First-principles data

Crystal & System & Method & Remark & Result \\
\hline
H + Sb system (two neutral atoms in free space) & lowest electronic state found, relative to the separate atoms & scalar-relativistic ωB97M-V & not checked against measurements & two-body interaction energy at 0.6 Å separation 70.76 eV; two-body interaction energy at 0.7 Å separation 43.44 eV; two-body interaction energy at 0.8 Å separation 26.82 eV; two-body interaction energy at 0.9 Å separation 16.10 eV; two-body interaction energy at 1 Å separation 9.063 eV; two-body interaction energy at 1.1 Å separation 4.450 eV \\
Cu$_{2}$O(100) with bridging OH at an areal density of 5.6/nm², standing in for copper's native oxide & reaction O-H* + AlMe2(OiPr) → O-AlMe2* + iPrOH (AlMe2(OiPr) = isopropoxodimethylaluminium), 1.43 nm² cell, gas at 10 Pa & transition-state theory on r2SCAN+rVV10 & this method missed its lab check on sticking probabilities; includes a rearrangement of the surface & Arrhenius activation energy at 250 °C, relative to the adsorbed state 0.50 eV; log10 A (s⁻¹), reaction from the adsorbed state, 250 °C 13.5; log10(k/s⁻¹) from the adsorbed state at 250 °C 8.6 \\